## Ga-Zn-O in the amorphous phase (Ga:Zn at. ratio 1:1), Ga atom (neighbours O at 1.84, 1.85, 1.89 and 1.89 Å; nearest metal Zn at 2.76 Å; 3.62 Å from the defect) at interstitial H (charge 0; as H on metal; nearest metals Zn at 1.8 Å, Zn at 1.9 Å, Zn at 3.0 Å, Ga at 3.2 Å and Zn at 3.3 Å)
r2SCAN results
remark: a learned potential made the glass; the structure isn't a minimum in HSE06; this form is never the stable one in HSE06
Ns↑ − Ns↓ in the atom's PAW sphere: -0.001 electrons
spin-up minus spin-down p occupancy of the atom's PAW sphere: -0.002 electrons
on-site d spin population (PAW sphere): 0.002 electrons

## amorphous indium gallium zinc oxide with an atomic ratio of In:Ga:Zn = 5:1:6, Zn atom (neighbours O at 1.94, 1.94, 2.02 and 2.04 Å; nearest metal Zn at 3.04 Å; 4.36 Å from the defect) at interstitial H (charge 0; as H on metal; nearest metals Zn at 1.7 Å, In at 2.5 Å, Zn at 3.1 Å, In at 3.1 Å and In at 3.3 Å)
r2SCAN results
remark: a learned potential made the glass; the structure isn't a minimum in HSE06; this form is never the stable one in HSE06
Ns↑ − Ns↓ in the atom's PAW sphere: -0.001 electrons
spin-up minus spin-down p occupancy of the atom's PAW sphere: 0.002 electrons
on-site d spin population (PAW sphere): 0.006 electrons

## In-Ga-O in the amorphous phase (In:Ga at. ratio 1:1), O atom (neighbours In at 2.17 Å (which has 5 O), In at 2.20 Å (5 O), In at 2.31 Å (7 O), In at 2.33 Å (6 O); 3.06 Å from the defect) at an O vacancy (charge +1; the missing O was bonded to 3 In and 1 Ga; nearest metals In at 2.1 Å, In at 2.2 Å, In at 2.5 Å, Ga at 3.2 Å and Ga at 3.2 Å)
LAK on r²SCAN geometries results
remark: a learned potential made the glass; this form is never the stable one in HSE06
Ns↑ − Ns↓ in the atom's PAW sphere: 0.005 electrons
spin-up minus spin-down p occupancy of the atom's PAW sphere: 0.035 electrons

## amorphous indium gallium zinc oxide with an atomic ratio of In:Ga:Zn = 2:1:3, In atom (neighbours O at 2.03, 2.10, 2.30 and 2.44 Å; nearest metal In at 2.99 Å; 1.72 Å from the defect) with the most spin in its sphere at an O vacancy holding one H (charge 0; as H on metal; the missing O was bonded to 2 In, 1 Ga and 1 Zn; nearest metals In at 1.7 Å, In at 1.8 Å, Ga at 2.5 Å, Zn at 2.6 Å and Zn at 3.2 Å)
r2SCAN results
remark: a learned potential made the glass; this form is never the stable one in HSE06
Ns↑ − Ns↓ in the atom's PAW sphere: 0.071 electrons
spin-up minus spin-down p occupancy of the atom's PAW sphere: 0.085 electrons
on-site d spin population (PAW sphere): 0.012 electrons

## InGaZnO4 in the amorphous state, In atom (neighbours O at 2.11, 2.11, 2.13, 2.14 and 2.14 Å; nearest metal Ga at 2.98 Å; 2.37 Å from the defect) at an O vacancy (charge +1; the missing O was bonded to 3 In and 1 Zn; nearest metals In at 2.1 Å, In at 2.3 Å, In at 2.4 Å, Zn at 2.4 Å and Zn at 3.0 Å)
r2SCAN results
remark: a learned potential made the glass; it may ionize in a larger cell; this form is never the stable one in HSE06
Ns↑ − Ns↓ in the atom's PAW sphere: 0.009 electrons
spin-up minus spin-down p occupancy of the atom's PAW sphere: 0.005 electrons
on-site d spin population (PAW sphere): 0.004 electrons

## amorphous indium gallium zinc oxide with an atomic ratio of In:Ga:Zn = 3:1:1, Zn atom (neighbours O at 1.93, 1.97, 2.03 and 2.08 Å; H at 1.72 Å; nearest metal In at 3.02 Å; 1.72 Å from the defect) at interstitial H (charge 0; as H on metal; nearest metals Zn at 1.7 Å, In at 1.9 Å, In at 3.4 Å, In at 3.5 Å and Zn at 3.6 Å)
r2SCAN results
remark: a learned potential made the glass; the structure isn't a minimum in HSE06; this form is never the stable one in HSE06
Ns↑ − Ns↓ in the atom's PAW sphere: -0.014 electrons
spin-up minus spin-down p occupancy of the atom's PAW sphere: -0.010 electrons
on-site d spin population (PAW sphere): 0.100 electrons

## amorphous indium gallium zinc oxide with an atomic ratio of In:Ga:Zn = 1:2:1, O atom (neighbours Ga at 1.88 Å (which has 4 O), Zn at 1.91 Å (3 O), Zn at 1.99 Å (5 O); 3.06 Å from the defect) at an O vacancy (charge +1; the missing O was bonded to 1 In, 1 Ga and 1 Zn; nearest metals In at 1.9 Å, Zn at 2.0 Å, Ga at 2.6 Å, Ga at 3.7 Å and Ga at 3.9 Å)
LAK on r²SCAN geometries results
remark: a learned potential made the glass; this form is never the stable one in HSE06
Ns↑ − Ns↓ in the atom's PAW sphere: 0.008 electrons
spin-up minus spin-down p occupancy of the atom's PAW sphere: 0.107 electrons

## Ga2O3 in the amorphous state, Ga atom (neighbours O at 1.84, 1.86, 1.93, 1.99 and 2.02 Å; nearest metal Ga at 2.80 Å; 3.08 Å from the defect) at interstitial H (charge 0; as unbonded H; nearest metals Ga at 2.4 Å, Ga at 2.7 Å, Ga at 2.8 Å, Ga at 2.9 Å and Ga at 3.0 Å)
HSE06 on r²SCAN geometries results
remark: a learned potential made the glass; this form is never the stable one in HSE06
Ns↑ − Ns↓ in the atom's PAW sphere: -0.001 electrons
spin-up minus spin-down p occupancy of the atom's PAW sphere: -0.001 electrons
on-site d spin population (PAW sphere): 0.000 electrons

## amorphous In-Ga-Zn oxide (In:Ga:Zn = 4:1:1), In atom (neighbours O at 2.10, 2.11, 2.11, 2.20 and 2.35 Å; nearest metal In at 3.08 Å; 2.36 Å from the defect) at an O vacancy (charge +1; the missing O was bonded to 1 In, 1 Ga and 2 Zn; nearest metals Ga at 1.7 Å, Zn at 2.3 Å, In at 2.4 Å, Zn at 2.5 Å and Zn at 3.3 Å)
r2SCAN results
remark: a learned potential made the glass; it may ionize in a larger cell; this form is never the stable one in HSE06
Ns↑ − Ns↓ in the atom's PAW sphere: 0.014 electrons
spin-up minus spin-down p occupancy of the atom's PAW sphere: 0.017 electrons
on-site d spin population (PAW sphere): 0.007 electrons

## amorphous In-Zn oxide (In:Zn = 2:1), O atom (neighbours In at 2.14 Å (which has 4 O), In at 2.16 Å (5 O), In at 2.24 Å (5 O), In at 2.43 Å (6 O); 3.0 Å from the defect) at an O vacancy (charge +1; the missing O was bonded to 3 In; nearest metals In at 1.8 Å, In at 2.3 Å, In at 3.4 Å, In at 3.6 Å and In at 3.7 Å)
r2SCAN results
remark: a learned potential made the glass; it may ionize in a larger cell; this form is never the stable one in HSE06
Ns↑ − Ns↓ in the atom's PAW sphere: 0.007 electrons
spin-up minus spin-down p occupancy of the atom's PAW sphere: 0.060 electrons

## amorphous In-Ga-Zn oxide (In:Ga:Zn = 1:1:2), O atom (neighbours Ga at 1.89 Å (which has 4 O), Zn at 1.97 Å (3 O), Zn at 2.13 Å (4 O), In at 2.60 Å (6 O); 3.42 Å from the defect) at an O vacancy (charge +1; the missing O was bonded to 1 In, 1 Ga and 2 Zn; nearest metals Zn at 1.9 Å, Zn at 1.9 Å, In at 2.2 Å, Ga at 2.9 Å and Ga at 3.6 Å)
HSE06 on r²SCAN geometries results
remark: a learned potential made the glass; it may ionize in a larger cell; this form is never the stable one in HSE06
Ns↑ − Ns↓ in the atom's PAW sphere: 0.004 electrons
spin-up minus spin-down p occupancy of the atom's PAW sphere: 0.037 electrons

## In-Zn-O in the amorphous phase (In:Zn at. ratio 1:2), In atom (neighbours O at 2.09, 2.15, 2.20, 2.25, 2.33 and 2.35 Å; nearest metal Zn at 3.20 Å; 3.96 Å from the defect) at interstitial H (charge 0; as H on metal; nearest metals Zn at 1.8 Å, Zn at 2.0 Å, In at 2.2 Å, Zn at 3.1 Å and Zn at 3.1 Å)
r2SCAN results
remark: a learned potential made the glass; the structure isn't a minimum in HSE06; this form is never the stable one in HSE06
Ns↑ − Ns↓ in the atom's PAW sphere: -0.001 electrons
spin-up minus spin-down p occupancy of the atom's PAW sphere: -0.001 electrons
on-site d spin population (PAW sphere): 0.001 electrons

## amorphous Ga-Zn oxide (Ga:Zn = 1:2), Zn atom (neighbours O at 1.89, 1.95, 1.97 and 2.08 Å; nearest metal Ga at 3.04 Å; 4.85 Å from the defect) at an O vacancy (charge +1; the missing O was bonded to 2 Ga and 2 Zn; nearest metals Ga at 1.7 Å, Zn at 2.4 Å, Zn at 2.7 Å, Ga at 2.9 Å and Zn at 3.3 Å)
LAK on r²SCAN geometries results
remark: a learned potential made the glass; it may ionize in a larger cell; this form is never the stable one in HSE06
Ns↑ − Ns↓ in the atom's PAW sphere: 0.003 electrons
spin-up minus spin-down p occupancy of the atom's PAW sphere: 0.002 electrons
on-site d spin population (PAW sphere): 0.002 electrons

## In-Zn-O in the amorphous phase (In:Zn at. ratio 1:3), In atom (neighbours O at 2.12, 2.12, 2.15 and 2.36 Å; nearest metal Zn at 2.91 Å; 1.93 Å from the defect) with the most spin in its sphere at an O vacancy (charge +1; the missing O was bonded to 1 In and 3 Zn; nearest metals In at 1.9 Å, Zn at 2.0 Å, Zn at 2.1 Å, Zn at 2.3 Å and Zn at 3.4 Å)
r2SCAN results
remark: a learned potential made the glass; it may ionize in a larger cell; this form is never the stable one in HSE06
Ns↑ − Ns↓ in the atom's PAW sphere: 0.100 electrons
spin-up minus spin-down p occupancy of the atom's PAW sphere: 0.071 electrons
on-site d spin population (PAW sphere): 0.003 electrons

## amorphous indium gallium zinc oxide with an atomic ratio of In:Ga:Zn = 5:1:3, Ga atom (neighbours O at 1.79, 1.84 and 1.84 Å; nearest metal In at 3.01 Å; 2.13 Å from the defect) with the most spin in its sphere at an O vacancy (charge +1; the missing O was bonded to 2 In, 1 Ga and 1 Zn; nearest metals Ga at 2.1 Å, In at 2.2 Å, In at 2.5 Å, Zn at 2.5 Å and In at 3.5 Å)
LAK on r²SCAN geometries results
remark: a learned potential made the glass; the structure isn't a minimum in HSE06; it may ionize in a larger cell; this form is never the stable one in HSE06
Ns↑ − Ns↓ in the atom's PAW sphere: 0.030 electrons
spin-up minus spin-down p occupancy of the atom's PAW sphere: 0.042 electrons
on-site d spin population (PAW sphere): 0.012 electrons

## amorphous indium gallium zinc oxide with an atomic ratio of In:Ga:Zn = 1:4:1, H atom (neighbours Zn at 1.74 Å (which has 4 O), Zn at 1.76 Å (4 O); nearest O at 2.28 and 2.42 Å) with the most spin in its sphere at interstitial H (charge 0; as H on metal; nearest metals Zn at 1.7 Å, Zn at 1.8 Å, Ga at 2.9 Å, Ga at 3.0 Å and In at 3.1 Å)
LAK on r²SCAN geometries results
remark: a learned potential made the glass; the structure isn't a minimum in HSE06; this form is never the stable one in HSE06
Ns↑ − Ns↓ in the atom's PAW sphere: 0.196 electrons

## amorphous indium gallium zinc oxide with an atomic ratio of In:Ga:Zn = 1:1:4, Zn atom (neighbours O at 1.95, 1.97, 2.10, 2.11 and 2.48 Å; nearest metal Zn at 2.85 Å; 4.31 Å from the defect) at interstitial H (charge 0; as H on metal; nearest metals Zn at 1.7 Å, In at 2.0 Å, Zn at 2.7 Å, In at 2.8 Å and Zn at 3.2 Å)
LAK on r²SCAN geometries results
remark: a learned potential made the glass; the structure isn't a minimum in HSE06; this form is never the stable one in HSE06
Ns↑ − Ns↓ in the atom's PAW sphere: -0.003 electrons
spin-up minus spin-down p occupancy of the atom's PAW sphere: -0.002 electrons
on-site d spin population (PAW sphere): 0.023 electrons

## In-Ga-O in the amorphous phase (In:Ga at. ratio 1:5), Ga atom (neighbours O at 1.84, 1.86, 1.87 and 1.88 Å; nearest metal Ga at 3.09 Å; 3.85 Å from the defect) at an O vacancy (charge +1; the missing O was bonded to 3 Ga; nearest metals Ga at 1.7 Å, Ga at 2.7 Å, Ga at 2.7 Å, Ga at 3.2 Å and Ga at 3.3 Å)
HSE06 on r²SCAN geometries results
remark: a learned potential made the glass; this form is never the stable one in HSE06
Ns↑ − Ns↓ in the atom's PAW sphere: 0.002 electrons
spin-up minus spin-down p occupancy of the atom's PAW sphere: 0.001 electrons
on-site d spin population (PAW sphere): 0.000 electrons

## amorphous indium gallium zinc oxide with an atomic ratio of In:Ga:Zn = 1:3:6, Zn atom (neighbours O at 1.93, 1.97 and 2.06 Å; nearest metal Ga at 2.97 Å; 1.91 Å from the defect) at an O vacancy (charge +1; the missing O was bonded to 1 Ga and 3 Zn; nearest metals Ga at 1.8 Å, Zn at 1.9 Å, Zn at 2.3 Å, Zn at 2.7 Å and Zn at 3.0 Å)
LAK on r²SCAN geometries results
remark: a learned potential made the glass; this form is never the stable one in HSE06
Ns↑ − Ns↓ in the atom's PAW sphere: 0.027 electrons
spin-up minus spin-down p occupancy of the atom's PAW sphere: 0.037 electrons
on-site d spin population (PAW sphere): 0.013 electrons

## In-Ga-O in the amorphous phase (In:Ga at. ratio 1:2), In atom (neighbours O at 2.03, 2.07, 2.09 and 2.13 Å; nearest metal Ga at 3.00 Å; 2.09 Å from the defect) at an O vacancy (charge +1; the missing O was bonded to 2 In and 2 Ga; nearest metals Ga at 1.8 Å, In at 2.1 Å, In at 2.2 Å, Ga at 2.5 Å and Ga at 3.8 Å)
LAK on r²SCAN geometries results
remark: a learned potential made the glass; this form is never the stable one in HSE06
Ns↑ − Ns↓ in the atom's PAW sphere: 0.008 electrons
spin-up minus spin-down p occupancy of the atom's PAW sphere: 0.009 electrons
on-site d spin population (PAW sphere): 0.009 electrons

## Ga-Zn-O in the amorphous phase (Ga:Zn at. ratio 1:5), Zn atom (neighbours O at 1.93, 1.96 and 2.06 Å; nearest metal Ga at 2.71 Å; 1.96 Å from the defect) at an O vacancy holding one H (charge 0; as H on metal; the missing O was bonded to 1 Ga and 3 Zn; nearest metals Ga at 1.6 Å, Zn at 2.0 Å, Zn at 2.1 Å, Zn at 2.8 Å and Ga at 3.2 Å)
LAK on r²SCAN geometries results
remark: a learned potential made the glass; this form is never the stable one in HSE06
Ns↑ − Ns↓ in the atom's PAW sphere: 0.068 electrons
spin-up minus spin-down p occupancy of the atom's PAW sphere: 0.056 electrons
on-site d spin population (PAW sphere): 0.004 electrons

## amorphous In2O3, In atom (neighbours O at 2.01, 2.07, 2.09, 2.13 and 2.61 Å; nearest metal In at 3.33 Å; 2.3 Å from the defect) at an O vacancy (charge +1; the missing O was bonded to 4 In; nearest metals In at 1.9 Å, In at 2.2 Å, In at 2.3 Å, In at 2.6 Å and In at 3.6 Å)
r2SCAN results
remark: a learned potential made the glass; it may ionize in a larger cell; this form is never the stable one in HSE06
Ns↑ − Ns↓ in the atom's PAW sphere: 0.005 electrons
spin-up minus spin-down p occupancy of the atom's PAW sphere: 0.002 electrons
on-site d spin population (PAW sphere): 0.002 electrons

## amorphous indium gallium zinc oxide with an atomic ratio of In:Ga:Zn = 4:2:3, In atom (neighbours O at 2.06, 2.12, 2.15, 2.18 and 2.57 Å; nearest metal Ga at 3.08 Å; 2.17 Å from the defect) at an O vacancy (charge +1; the missing O was bonded to 3 In; nearest metals In at 1.9 Å, In at 2.2 Å, In at 2.3 Å, Ga at 3.0 Å and Zn at 3.1 Å)
HSE06 on r²SCAN geometries results
remark: a learned potential made the glass; it may ionize in a larger cell; this form is never the stable one in HSE06
Ns↑ − Ns↓ in the atom's PAW sphere: 0.024 electrons
spin-up minus spin-down p occupancy of the atom's PAW sphere: 0.017 electrons
on-site d spin population (PAW sphere): 0.005 electrons

## Ga-Zn-O in the amorphous phase (Ga:Zn at. ratio 5:1), Ga atom (neighbours O at 1.82, 1.85 and 1.86 Å; H at 1.67 Å; nearest metal Ga at 3.07 Å; 1.67 Å from the defect) at an O vacancy holding one H (charge 0; as H on metal; the missing O was bonded to 3 Ga; nearest metals Ga at 1.8 Å, Ga at 1.9 Å, Ga at 2.8 Å, Ga at 2.9 Å and Zn at 3.4 Å)
r2SCAN results
remark: a learned potential made the glass; the structure isn't a minimum in HSE06; this form is never the stable one in HSE06
Ns↑ − Ns↓ in the atom's PAW sphere: 0.020 electrons
spin-up minus spin-down p occupancy of the atom's PAW sphere: 0.035 electrons
on-site d spin population (PAW sphere): 0.005 electrons

## amorphous indium gallium zinc oxide with an atomic ratio of In:Ga:Zn = 1:3:2, O atom (neighbours Ga at 1.83 Å (which has 4 O), Zn at 1.91 Å (4 O), In at 2.16 Å (5 O); 2.75 Å from the defect) at an O vacancy holding two H (charge +1; as two H on metals; the missing O was bonded to 1 In, 1 Ga and 2 Zn; nearest metals Ga at 1.7 Å, Zn at 1.9 Å, Zn at 2.3 Å, In at 2.8 Å and Zn at 3.5 Å)
HSE06 on r²SCAN geometries results
remark: a learned potential made the glass; this form is never the stable one in HSE06
Ns↑ − Ns↓ in the atom's PAW sphere: 0.001 electrons
spin-up minus spin-down p occupancy of the atom's PAW sphere: 0.017 electrons

## amorphous indium gallium zinc oxide with an atomic ratio of In:Ga:Zn = 2:3:1, O atom (neighbours Ga at 1.86 Å (which has 4 O), Ga at 1.91 Å (4 O), Ga at 1.94 Å (3 O); 2.65 Å from the defect) at an O vacancy (charge +1; the missing O was bonded to 2 In and 1 Ga; nearest metals Ga at 1.8 Å, In at 2.5 Å, In at 2.5 Å, Zn at 2.9 Å and Ga at 3.0 Å)
r2SCAN results
remark: a learned potential made the glass; it may ionize in a larger cell; this form is never the stable one in HSE06
Ns↑ − Ns↓ in the atom's PAW sphere: 0.008 electrons
spin-up minus spin-down p occupancy of the atom's PAW sphere: 0.039 electrons

## In-Zn-O in the amorphous phase (In:Zn at. ratio 5:1), In atom (neighbours O at 2.05, 2.21, 2.23, 2.23, 2.33 and 2.52 Å; nearest metal In at 3.11 Å; 6.82 Å from the defect) at an O vacancy holding one H (charge 0; as H on metal; the missing O was bonded to 3 In and 1 Zn; nearest metals Zn at 2.1 Å, In at 2.1 Å, In at 2.2 Å, In at 2.4 Å and In at 3.4 Å)
HSE06 on r²SCAN geometries results
remark: a learned potential made the glass; it may ionize in a larger cell; this form is never the stable one in HSE06
Ns↑ − Ns↓ in the atom's PAW sphere: 0.002 electrons
spin-up minus spin-down p occupancy of the atom's PAW sphere: 0.001 electrons
on-site d spin population (PAW sphere): 0.001 electrons

## amorphous In-Ga-Zn oxide (In:Ga:Zn = 10:1:1), In atom (neighbours O at 2.00, 2.10, 2.20, 2.22 and 2.30 Å; nearest metal In at 3.18 Å; 2.34 Å from the defect) at an O vacancy (charge +1; the missing O was bonded to 3 In and 1 Ga; nearest metals Ga at 1.9 Å, In at 2.3 Å, In at 2.5 Å, In at 2.8 Å and In at 3.5 Å)
LAK on r²SCAN geometries results
remark: a learned potential made the glass; this form is never the stable one in HSE06
Ns↑ − Ns↓ in the atom's PAW sphere: 0.003 electrons
spin-up minus spin-down p occupancy of the atom's PAW sphere: 0.014 electrons
on-site d spin population (PAW sphere): 0.010 electrons